Crystal, Space group, System, Theory, Result
monoclinic In₅CsS₈, No. 12, "neutral S-site vacancy (site 2 of 4), 28 atoms per supercell, pure elements as reference", GGA-PBEsol, defect formation enthalpy ΔHf 2.0 eV
Sr2CuO2Br, R-3m, "(11-20) surface, 8.0 Å film", HSE, computed energy gap 3.0 eV